1. Ruddlesden–Popper Li2SrTa2O7 (space group #139): r2SCAN, of the electrons alone, at long wavelengths index of refraction (n) 2.059, birefringence Δn 0.079
2. CaPdH (space group P4/mmm): linear response in r2SCAN electron-phonon coupling constant λ (r2SCAN) 0.38
3. SrMg2P2 (space group #164): HSE06 hybrid DFT calculated smallest direct gap 2.99 eV
4. Na2TlPb (space group #121): a learned potential, which relaxed it where DFT didn't MLIP equilibrium volume V0 28.98 Å³/atom, MLFF formation energy at the MLFF-optimized geometry -0.073 eV per atom, MLIP E_hull (MLIP-relaxed structure) 119 meV/atom
5. ZrO(ClO2)2 (space group #5): r2SCAN meta-GGA E_f -1.10 eV per atom
6. diopside (CaMgSi2O6) (space group #15): r2SCAN meta-GGA calculated bandgap 5.96 eV
7. Y2InH2 (space group I4/mmm): DFT (PBEsol) line resistivity at 8 nm linewidth and 300 K (square cross-section) 30.0 μΩ cm
8. PdSi2As2 (space group #14): DFT (PBEsol) V/N 18.1 Å³/atom
9. CuAlP4 (space group #76): r2SCAN meta-GGA static k value 11.3
10. Ge3F8 (space group P-1), no spin: r2SCAN meta-GGA calculated smallest direct gap 4.87 eV
11. LiV3N4 (space group #65): r2SCAN meta-GGA mass per unit volume 5.29 g/cm³, atomization energy per atom 5.52 eV per atom, electronic DOS g(EF) 0.36 per eV per atom
12. Ba2CdGa (space group Fm-3m): DFT-LDA mass per unit volume 5.92 g/cm³, electronic DOS g(EF) 0.69 per eV per atom
13. Pt3CdGa2 (space group R3m): r2SCAN meta-GGA V/N 16.8 Å³/atom
14. Na2Al2SeS3 (space group Fmm2): r2SCAN meta-GGA (remark: without LO-TO splitting) highest Γ-point phonon frequency 486 cm⁻¹
15. CaCu5 (space group P6/mmm): isotropic Eliashberg theory in PBEsol Tc (isotropic Migdal–Eliashberg) 0.0 K
16. K2MgPd2 (space group P4/nmm): r2SCAN meta-GGA E_f -0.28 eV per atom